Computed values

| Formula | Symmetry | Method | Result | experimental value |
|---|---|---|---|---|
| I1 Li3 Ni3 O8 | R-3m, no. 166 | r2SCAN+U | volume 10.1 Å³/atom | - |
| BaSn2S3 | P21/m | r2SCAN+rVV10 shifted to the HSE06 gap | refractive index at 589 nm (at 9° from c) 3.24; refractive index at 589 nm (nearly perpendicular to the bc plane) 3.32; refractive index at 589 nm (along b) 3.41 | - |
| Cs1 F4 Sc1 | Pmmn, no. 59 | DFT-r2SCAN | formation energy -3.90 eV/atom | - |
| BiSn3Te4 | R-3m | r2SCAN+rVV10 | reflectance (450 nm) 75 %; reflectance (550 nm) 73 %; reflectance (633 nm) 78 %; reflectance (650 nm) 78 % | - |
| Au3 Ta1 | P4/mmm, no. 123 | DFT-r2SCAN | states at the Fermi level 0.52 per eV per atom | - |
| Ni1 Pt1 Te3 | R-3m, no. 166 | DFT-HSE06 | theoretical band gap 0.00 eV | - |
| effenbergerite (BaCuSi4O10) | - | r2SCAN shifted to the HSE06 gap | refractive index at long wavelengths 1.57; electronic permittivity 2.45; refractive index at 589 nm 1.58; birefringence at long wavelengths 0.019; birefringence at 589 nm 0.022; Abbe number 73 | refractive index = 1.593 (effenbergerite, at 589 nm, along c) |
| Bi1 Co13 La6 | I4/mcm, no. 140 | DFT-r2SCAN | mean Bader basin volume (La) 26.5 Å³; mean Bader basin volume (Co) 13.9 Å³; mean Bader basin volume (Bi) 43.1 Å³ | - |